Calculated properties

monoclinic ZrO2 in P21/c, Ca on Zr's site next to F on O's site, charge -1, on the O site with 3 Zr at 2.05 to 2.16 Å, atom: Ca with 6 O at 2.20 to 2.39 Å and 1 F at 2.24 Å, part of the defect by PBEsol ΔSCF on r²SCAN geometries (remark: such values missed their lab check, which had only other elements) => Ca 2p core-level shift with respect to Ca_Zr in the -2 charge state 0.43 eV